Computed values

RPBE//r2SCAN+rVV10 run on GaN (0001) surface, 2×2, Ga adatoms, otherwise adsorbate-free, reaction Al(CH3)3(g) → Al(CH3)2* + CH3* (dissociative adsorption; Al(CH3)2 goes to the Ga rest atom and CH3 to the Ga adatom) at an adatom and the nearest rest atom (bare Ga and bare Ga), 1.05 nm² cell (remark: r2SCAN+rVV10 missed its lab check on barriers; a higher saddle may lie on the way; the saddle covers only a later part of the step) finished: activation barrier from the start of the path = -0.06 eV, saddle-point energy relative to the separated reactants = -0.58 eV, reverse barrier height Eb,rev = 0.26 eV, overall barrier height, largest energy difference between any state and a later, higher one = 0.00 eV
ωB97M-V//r2SCAN+rVV10 run on Si(001)-2x1:H, reaction SnCl4(g) + H* → SnCl3* + HCl(g) (exchange with a surface group; the two bonds swap partners) at a surface Ge atom next to Ge, 2.36 nm² cell (remark: not checked against measurements; other bonds change too) finished: forward reaction barrier from the adsorbed state = 1.29 eV, saddle-point energy relative to the separated reactants = 0.81 eV, Ea,rev (from adsorbed products) = 1.65 eV, effective energy barrier including the desorption step (largest climb from any state to any later state) = 1.29 eV